Simulation summary

| compound | symmetry | system | method | remark | E − E_fcc [meV per atom] |
|---|---|---|---|---|---|
| bcc nickel | - | - | r2SCAN | doubtful: it includes the strain energy of another functional's geometry | 120.4 |
| body-centered cubic platinum | - | - | PBEsol | doubtful: it includes the strain energy of another functional's geometry | 105.8 |
| bcc aluminium | - | - | EAM (force field) | - | 105.5 |
| α-thorium | - | initialized in the I4/mmm phase | r2SCAN | doubtful | -12.69 |
| hcp Ir | P63/mmc | - | WC | doubtful: it includes the strain energy of another functional's geometry | 81.68 |
| hcp metallic silver | - | - | GFN1-xTB (tight binding) | - | -1.82 |
| 2H-gold | - | initial structure: hcp | r2SCAN | doubtful: it includes the strain energy of another functional's geometry | 2.69 |
| Mn (elemental manganese) | Fm-3m | initial structure: Fmmm | MEAM (force field) | - | 0.00 |
| Pd (palladium) | Im-3m | - | PET-OMAD-S (machine-learned potential) | - | 57.85 |